Calculated properties

r²SCAN run on Li3 Mn1 O3 (space group P42/mnm, no. 136) finished: net magnetic moment = 0.00 μB/atom
PBE run on Ge1 Mo1 Si3 W1 (space group P4mm, no. 99), ε_biax = -1% in the (001) plane finished: density of states within about 0.2 eV of the Fermi level = 0.125 states/eV per atom